PdSeO₃, phosphorus on the oxygen site (P(O)) (3-fold site) in a sheet, site fraction 1/18 by r2SCAN (remark: doubtful) -> electron affinity 4.3 eV
Hf4VN4 (I4/m), (100) surface, 10.3 Å film by r2SCAN -> D(E) averaged from about 0.2 eV below to about 0.2 eV above EF 0.498 states/eV per atom
ZnAlNO (Pca21), (100) surface, 8.2 Å film by OFR2 -> E_vac − E_VBM 5.5 eV
HfTiGe₂O₈ (Pm), fluorine on the oxygen site (F(O)) (site 7 of 8), site fraction 1/32 by r²SCAN+rVV10 -> substitutional energy 0.0 eV
Zr3GeO8 (I-42m) by HSE06 -> unit-cell edge length a 5.000 Å, unit-cell parameter c 10.45 Å; vs measured: a = 5.005, c = 10.55 Å (neutron diffraction)
TiCoAs (010) (Pnma), 5.5 Å thin film by HSE06 -> D(E) averaged from about 0.2 eV below to about 0.2 eV above EF 0.630 states/eV per atom
Cd3ZnS3Se (Cm), (010) surface, 4.1 Å film by SevenNet-l3i5+D3(BJ) (machine-learned potential) -> surface energy σ 0.4 J m⁻²
NaCuC2 (P4/mmm), (110) surface, 7.9 Å film by PBEsol -> electron affinity 3.9 eV
Ti₃PtO (I4/mcm), neutral titanium-site vacancy (V(Ti)) (14-fold site), cell size N_atoms = 40 by r²SCAN-L -> D(E) averaged from about 0.4 eV below to about 0.4 eV above EF 0.870 states/eV per atom
ScHfRhZn (F-43m), Ag substituting for Rh, 1 in 8 by MS-PBEl -> D(E) averaged from about 0.4 eV below to about 0.4 eV above EF 0.652 states/eV per atom
Mg4IrPdIn2 (P-6m2), neutral Mg vacancy (next to 3 In, 1 Ir, 4 Mg and 3 Pd), 32-atom cell, from the pure elements by r²SCAN+SOC (remark: doubtful: it includes the strain energy of another functional's geometry) -> formation energy 0.8 eV
TaMoN (P4/nmm), selenium on the nitrogen site (Se(N)), 6.25% Se-doped by vdW-DF -> D(E) averaged from about 0.4 eV below to about 0.4 eV above EF 0.305 states/eV per atom
K₂TaNbO₆ (Cm) by HSE06 -> calculated widest band gap in the vicinity of the Fermi level 3.545 eV, calculated electronic gap between occupied and empty levels 3.545 eV; vs measured: KTa0.5Nb0.5O3 (alloy): band gap = 3.6 eV
InGa5PAs5 (Pm), Cd substituting for Ga (site 4 of 5), 1 in 10 by r2SCAN -> substitutional energy 1.2 eV
2H-MoS2 (P63/mmc), Li substituting for Mo, 1 in 8 by LDA (remark: doubtful) -> total spin moment per cell 0.364 μB, highest spin magnetic moment among all atomic sites 0.072 μB
BaLaNi₂As₂ (P-3m1), antimony on the arsenic site (Sb(As)), site fraction 1/8 by SevenNet-0 (machine-learned potential) -> substitutional energy 0.5 eV
YNi₂Zn (001) (Pmma), 13.0 Å thin film by SG4 -> D(E) averaged from about 0.2 eV below to about 0.2 eV above EF 0.635 states/eV per atom
Ni₂Ge (P-62m), zinc on the germanium site (Zn(Ge)) (site 1 of 2), site fraction 1/9 by HSE06 (remark: doubtful: it relaxed to a cell whose proportions differ from the given one's by over 8%) -> substitutional energy 1.5 eV
ScTeI (P3m1), free-standing 2D crystal, N = 4 layers by r²SCAN+rVV10 (remark: doubtful: the gap is so narrow that the bands may be crossed or inverted) -> calculated smallest direct gap 0.439 eV
GeSi₄C₂ (Cm), aluminum on the silicon site (Al(Si)) (site 5 of 8), site fraction 1/24 by HSE06 -> D(E) averaged from about 0.4 eV below to about 0.4 eV above EF 0.146 states/eV per atom
Y₂Rh₂Zn (100) (C2/c), 9.5 Å thin film by HSE12s -> calculated energy band gap 0.0 eV
InGa₃As₄ (Pm), neutral indium self-interstitial (Inᵢ), 32-atom supercell, elemental reference states by PET-OMat-S (machine-learned potential) (remark: doubtful: a label or description may not fit the structure that was computed) -> formation energy 1.8 eV
Ti2Si (P31m), neutral Ti vacancy (11-fold site), 27-atom cell by PBEsol -> D(E) averaged from about 0.4 eV below to about 0.4 eV above EF 0.889 states/eV per atom
stannite Cu2HgGeS4 (I-42m), As substituting for Hg, 1 in 4 by LDA (remark: doubtful: it includes the strain energy of another functional's geometry) -> substitutional energy 1.6 eV